DFT results

Q: What does r²SCAN give for a (0001)-oriented MgBC surface (#187)?
A: The surface energy is 0.27 J/m².

Task: estimate the r²SCAN result for a (110)-oriented NaLi₃GeO₄ surface (#87) (a different cut) (remark: may be polar).
Answer: surface energy 1.24 J/m²

Task: estimate the r²SCAN+rVV10 result for the (201) surface of Bi4InS7 (Cm).
Answer: surface energy 0.25 J/m²

Q: What does r²SCAN+rVV10 give for the (331) surface of Ga8BiAs7 (F-43m)?
A: The surface energy is 0.92 J/m².

Task: estimate the r²SCAN result for the (110) surface of β-PtO2 (Pnnm).
Answer: surface energy 1.48 J/m²

Task: estimate the r²SCAN+rVV10 result for a (001)-oriented Na₂AgAl₃(P₂S₆)₃ surface (#5).
Answer: surface energy 0.13 J/m²

Task: estimate the r²SCAN+rVV10 result for a (0001)-oriented CaIn₂ surface (#194).
Answer: surface energy 0.94 J/m²

Q: What does r²SCAN+rVV10 give for a (110)-oriented 2,5-dithiobiurea surface (#15)?
A: The surface energy is 0.23 J/m².

Task: estimate the r²SCAN+rVV10 result for the (130) surface of Ag2PbHgSe3S (Cm).
Answer: surface energy 0.37 J/m²

Task: estimate the r²SCAN+rVV10 result for a (113̄)-oriented Bi₃Te₂Se₂ surface (#12).
Answer: surface energy 0.33 J/m²

Task: estimate the r²SCAN result for a (211)-oriented HfNi₁₂Ga₃ surface (#229).
Answer: surface energy 2.25 J/m²

Q: What does r²SCAN give for a (331)-oriented GdPdCu₄ surface (#216)?
A: The surface energy is 1.63 J/m².

Q: What does r²SCAN give for the (301) surface of KMoN2 (I-42d)?
A: The surface energy is 0.68 J/m².

Task: estimate the r²SCAN result for the (110) surface of Tc3Mn4Ga2 (P-1) (remark: perhaps lowered by a distortion).
Answer: surface energy 2.00 J/m²

Q: What does r²SCAN give for a (114)-oriented SrCu₇P₈N₁₆ surface (#82)?
A: The surface energy is 0.45 J/m².

Q: What does r²SCAN+rVV10 give for a (001)-oriented Cr₂Rh₃ surface (#139)?
A: The surface energy is 2.42 J/m².

Task: estimate the r²SCAN result for a (101)-oriented Sr₂AlGe₃ surface (#62).
Answer: surface energy 0.66 J/m²

Q: What does r²SCAN give for a (0001)-oriented 1H-CaAlSi surface?
A: The surface energy is 0.99 J/m².

Q: What does r²SCAN give for a (112)-oriented HfNiSi surface (#62) (treated as non-magnetic)?
A: The surface energy is 2.31 J/m².

Task: estimate the r²SCAN result for a (100)-oriented Y₃Cu₉Al₂ surface (#71).
Answer: surface energy 1.49 J/m²

Q: What does r²SCAN give for a (101̄)-oriented LaBi₃Te₆ surface (#11)?
A: The surface energy is 0.18 J/m².

Task: estimate the r²SCAN+rVV10 result for the (111) surface of In2SbSe (P4/mmm).
Answer: surface energy 0.57 J/m²

Task: estimate the r²SCAN result for the (001) surface of Fe5Ni2 (I4/mmm).
Answer: surface energy 2.51 J/m²

Q: What does r²SCAN give for the (111) surface of Cd2Ti3O8 (C2/m)?
A: The surface energy is 0.97 J/m².

Task: estimate the r²SCAN result for the (103) surface of Sr2GaSbO6 (I4/m) (remark: may be polar).
Answer: surface energy 1.39 J/m²

Q: What does r²SCAN give for a (011)-oriented Zr₃SiN surface (#63)?
A: The surface energy is 2.13 J/m².

Task: estimate the r²SCAN+rVV10 result for a (101̄0)-oriented KAlSiO₄ surface (#159) (remark: may be polar).
Answer: surface energy 1.90 J/m²

Q: What does r²SCAN+rVV10 give for a (101̄0)-oriented titanium arsenide surface (#194)?
A: The surface energy is 1.40 J/m².

Task: estimate the r²SCAN+rVV10 result for the (10-1) surface of La3Pd4Al7 (C2/m).
Answer: surface energy 1.34 J/m²

Q: What does r²SCAN give for a (112̄2)-oriented Hf₂CoAl₃ surface (#194)?
A: The surface energy is 2.06 J/m².

Task: estimate the r²SCAN result for a (201̄)-oriented tetraarsenic tetrasulfide surface (#15).
Answer: surface energy 0.06 J/m²

Q: What does r²SCAN give for a (100)-oriented NaCdGe surface (#14)?
A: The surface energy is 0.48 J/m².